Simulation summary

- BaPdCl4 in Cmc2_1, (110) surface plane: r2SCAN ionization energy 6.92 eV
- NaSi6N4 in P1: r2SCAN bulk modulus 141 GPa
- Cs4CaH4S in I4/m: r²SCAN+rVV10 volume 28.0 Å³ per atom
- CuO in P-1, (013) surface plane: r²SCAN+U+rVV10 (remark: may be polar) surface energy 1.59 J/m²